* potassium beryllium antimonide KBeSb (space group P63/mmc, No. 194): PET-OMat-S (machine-learned potential) bulk modulus 32 GPa